{"formula": "Fe3Se4", "sg": "Pmm2", "xc": "DFT-PBE", "theoretical density [g cm⁻³]": 4.67, "decomposition energy ΔEd (compound minus competing phases) [meV/atom]": 93, "cohesive energy (E_coh) [eV per atom]": 3.85, "electronic DOS g(EF) [per eV per atom]": 0.40, "measured": "Fe3Se4 (monoclinic, pseudo NiAs type, C2/m): density = 6.52 g/cm³ (powder, 293 K, X-ray density from cell, neutron diffraction)"}
{"formula": "KFeAs2", "sg": "P21/m", "xc": "DFT-PBE", "mean atomic volume [Å3/atom]": 24.1}